Computed values

At the r²SCAN+rVV10 level, a single Mo adatom on Mo(110) with Ge in a quarter of its top layer (remark: the added element's arrangement is assumed) shows a d_min(adatom–Mo) at the saddle point of the lowest-energy hopping path of 2.22 Å, a height above the topmost atom of the clean surface at the saddle point of the lowest-barrier hop of 1.53 Å, a q_Bader at the saddle point of the easiest hop of 0.05 e and an adatom local spin magnetic moment, magnitude, by Hirshfeld analysis at the saddle of the minimum-barrier hop of 0.00 Bohr magnetons.